First-principles data

When KLi₂F₃ (#139) (on the lattice of RbLi2F3) is calculated with GW (G0W0@HSE06), the computed direct gap Eg,dir is 11.82 eV. When Na₂HgSiS₃Se (#8) is calculated with GW (G0W0@PBE), the computed direct gap Eg,dir is 2.754 eV.